Crystal; Symmetry; System; Functional; Remark; Result
NaGaS2; I-42d; keeping the AgGaS2 lattice; PET-OMat-S (machine-learned potential); -; "second-order elastic constant C44 17.87 GPa; Voigt-Reuss-Hill Poisson ratio ν_VRH 0.449; aggregate compressional wave velocity VP 4.816 km/s; transverse sound velocity vt of the polycrystalline aggregate 1.468 km/s; elastic Debye temperature θD 177.4 K"
ZnPbSn2O6; R3; -; MACE-MPA-0 (machine-learned potential); -; "second-order elastic constant C44 53.65 GPa; Voigt-Reuss-Hill Poisson ratio ν_VRH 0.315; aggregate compressional wave velocity VP 5.362 km/s; transverse sound velocity vt of the polycrystalline aggregate 2.787 km/s; elastic Debye temperature θD 394.0 K"
Y2NbCu6; P6/mmm; -; PET-OMat-S (machine-learned potential); -; "second-order elastic constant C44 23.98 GPa; Voigt-Reuss-Hill Poisson ratio ν_VRH 0.360; aggregate compressional wave velocity VP 4.169 km/s; transverse sound velocity vt of the polycrystalline aggregate 1.948 km/s; elastic Debye temperature θD 257.1 K"
Mn4C; Pm-3m; -; GGA-PBEsol; doubtful; "second-order elastic constant C44 133.3 GPa; maximum spin magnetic moment on a single atom 3.137 μ_B; Voigt-Reuss-Hill Poisson ratio ν_VRH 0.206; aggregate compressional wave velocity VP 7.776 km/s; transverse sound velocity vt of the polycrystalline aggregate 4.731 km/s; elastic Debye temperature θD 715.7 K"
CsInCdCl6; P312; -; PET-OMAD-S (machine-learned potential); -; "second-order elastic constant C44 6.08 GPa; Voigt-Reuss-Hill Poisson ratio ν_VRH 0.336; aggregate compressional wave velocity VP 2.716 km/s; transverse sound velocity vt of the polycrystalline aggregate 1.349 km/s; elastic Debye temperature θD 140.6 K"
HfPtNi2Al4; R3m; -; SevenNet-0 (machine-learned potential); -; "second-order elastic constant C44 31.59 GPa; Voigt-Reuss-Hill Poisson ratio ν_VRH 0.380; aggregate compressional wave velocity VP 4.489 km/s; transverse sound velocity vt of the polycrystalline aggregate 1.978 km/s; elastic Debye temperature θD 271.5 K"
Ta2FeZn; P4/mmm; -; MACE-MPA-0 (machine-learned potential); -; "second-order elastic constant C44 77.85 GPa; Voigt-Reuss-Hill Poisson ratio ν_VRH 0.366; aggregate compressional wave velocity VP 4.184 km/s; transverse sound velocity vt of the polycrystalline aggregate 1.921 km/s; elastic Debye temperature θD 260.4 K"
GeMg4O5; I4/mmm; -; MACE-MPA-0 (machine-learned potential); -; "second-order elastic constant C44 58.43 GPa; Voigt-Reuss-Hill Poisson ratio ν_VRH 0.298; aggregate compressional wave velocity VP 7.349 km/s; transverse sound velocity vt of the polycrystalline aggregate 3.944 km/s; elastic Debye temperature θD 593.9 K"
TaWGe; P-62m; -; PET-OMat-S (machine-learned potential); -; "second-order elastic constant C44 113.8 GPa; Voigt-Reuss-Hill Poisson ratio ν_VRH 0.309; aggregate compressional wave velocity VP 4.852 km/s; transverse sound velocity vt of the polycrystalline aggregate 2.551 km/s; elastic Debye temperature θD 335.5 K"
Ti2Ni2Au; P4/mbm; -; EAM (force field); -; "second-order elastic constant C44 69.40 GPa; Voigt-Reuss-Hill Poisson ratio ν_VRH 0.385; aggregate compressional wave velocity VP 4.250 km/s; transverse sound velocity vt of the polycrystalline aggregate 1.841 km/s; elastic Debye temperature θD 249.3 K"
Lu2Fe2O3Se2; I4/mmm; -; MACE-MPA-0 (machine-learned potential); -; "second-order elastic constant C44 39.20 GPa; Voigt-Reuss-Hill Poisson ratio ν_VRH 0.237; aggregate compressional wave velocity VP 4.244 km/s; transverse sound velocity vt of the polycrystalline aggregate 2.491 km/s; elastic Debye temperature θD 325.4 K"
Zr3TaIn2C2; P3m1; -; SevenNet-l3i5 (machine-learned potential); -; "second-order elastic constant C44 49.96 GPa; Voigt-Reuss-Hill Poisson ratio ν_VRH 0.307; aggregate compressional wave velocity VP 4.819 km/s; transverse sound velocity vt of the polycrystalline aggregate 2.545 km/s; elastic Debye temperature θD 323.8 K"